First-principles data

potassium barium indium bromide (KBaInBr4) in #9 / r2SCAN+rVV10 / density: 4.35 g/cm³ / energy above competing phases: 23 meV/atom / cohesive energy: 3.52 eV/atom